First-principles data

r2SCAN+rVV10 run on NaMn2SbTe (P3m1) finished: degree of spin polarisation of a current flowing in the best direction = 0.0 %, maximal altermagnetic spin-splitting energy = 0.00 eV, average altermagnetic spin splitting = 0.000 eV
r2SCAN run on tetragonal KCrF3 finished: degree of spin polarisation of a current flowing in the best direction = 0.0 %, maximal altermagnetic spin-splitting energy = 0.00 eV, average altermagnetic spin splitting = 0.000 eV, energy of the lowest non-altermagnetic order relative to the lowest altermagnetic order = -54.3 meV per magnetic atom
r2SCAN+U run on CoO (C2221) finished: degree of spin polarisation of a current flowing in the best direction = 0.0 %, maximal altermagnetic spin-splitting energy = 0.00 eV, average altermagnetic spin splitting = 0.000 eV
r2SCAN+U run on NiMn2(BO3)2 (Pnn2) finished: degree of spin polarisation of a current flowing in the best direction = 0.0 %, maximal altermagnetic spin-splitting energy = 0.00 eV, average altermagnetic spin splitting = 0.000 eV, energy of the lowest non-altermagnetic order relative to the lowest altermagnetic order = -6.1 meV per magnetic atom
r2SCAN+U run on NiMnTeO6 (P-421m) finished: degree of spin polarisation of a current flowing in the best direction = 0.0 %, maximal altermagnetic spin-splitting energy = 0.00 eV, average altermagnetic spin splitting = 0.000 eV, energy of the lowest non-altermagnetic order relative to the lowest altermagnetic order = -5.3 meV per magnetic atom
r2SCAN+U run on Sr2YFe3O8 (P4/mmm) finished: degree of spin polarisation of a current flowing in the best direction = 0.0 %, maximal altermagnetic spin-splitting energy = 0.00 eV, average altermagnetic spin splitting = 0.000 eV
r2SCAN+U run on NiTa2O6 (P42/mnm) finished: degree of spin polarisation of a current flowing in the best direction = 0.0 %, maximal altermagnetic spin-splitting energy = 0.00 eV, average altermagnetic spin splitting = 0.000 eV, energy of the lowest non-altermagnetic order relative to the lowest altermagnetic order = -4.0 meV per magnetic atom
r2SCAN+U+rVV10 run on VBr3 (P-1) finished: degree of spin polarisation of a current flowing in the best direction = 0.0 %, maximal altermagnetic spin-splitting energy = 0.00 eV, average altermagnetic spin splitting = 0.000 eV